Zr2Ta3Si4 (P21/c, no. 14), neutral V(Ta) center (14-fold site), periodic cell with 36 atoms
functional: r2SCAN+rVV10
mean density of states in a window of roughly ±0.4 eV centred on EF: 0.334 states/eV per atom

AgCu2Al (P4mm, no. 99), (110) surface, 10.9 Å thin film
functional: GAM
remark: doubtful: it includes the strain energy of another functional's geometry
surface energy per unit area: 1.2 J/m²